First-principles data

According to DFT (PBEsol), Mg$_2$Zn$_3$Se$_2$Te$_3$ in R3m (remark: without LO-TO splitting) has a highest optical phonon frequency at Γ of 298 cm-1. At the HSE06@PBE level, Mg2NF in I41/amd shows a calculated E$_g$ of 3.50 eV. According to r2SCAN meta-GGA, CaAg$_2$SnSe$_4$ in I$\bar{4}$ has a ρ$_{calc}$ of 4.842 g cm⁻³, a mean nearest-neighbour distance of 2.618 angstrom, a lattice constant a of 6.124 angstrom, a c of 12.63 angstrom and an avg. NN distance at the Ca site (4 neighbors) of 2.834 angstrom. According to r2SCAN meta-GGA, InB$_3$As$_4$ in R3m (at 10 GPa) (remark: without LO-TO splitting) has a highest optical phonon frequency at Γ of 740 cm-1. At the DFT (PBEsol) level, LaTi$_2$Zn in P4mm shows a volume of 19.9 Å^3/atom. At the MN15-L level, Rb$_6$Te$_2$SeS in P3 shows an electron effective mass of 0.33 m₀. At the PET-MAD-S 1.6 (machine-learned potential) level, Mg$_2$Zr$_2$Zn in I4/mmm shows a bulk modulus K of 62 GPa. At the AM05 level, NbMoCN in P$\bar{6}$m2 (remark: doubtful: it includes the strain energy of another functional's geometry) shows an enthalpy of formation of -0.59 eV per atom. According to HSE06 hybrid DFT, FrCs4HBr4 in I4/m (+3% uniaxial strain along [100], other dimensions held) has a mean nearest-neighbour distance of 3.547 angstrom, a shortest bond length from Cs to its first coordination sphere of 3.432 angstrom and a longest Cs–X distance (X = first-shell neighbor) of 3.893 angstrom. At the HSE06 hybrid DFT level, YZrZn$_4$ in F$\bar{4}$3m shows a volume of 18.1 Å^3/atom. At the DFT (PBEsol) level, YZrSb$_2$ in R$\bar{3}$m shows a bulk modulus K of 82 GPa. At the DFT (PBEsol) level, BaCu$_2$Se$_2$ in P$\bar{3}$m1 (on the lattice of SrCu2Se2) (remark: without LO-TO splitting) shows a highest optical phonon frequency at Γ of 214 cm-1.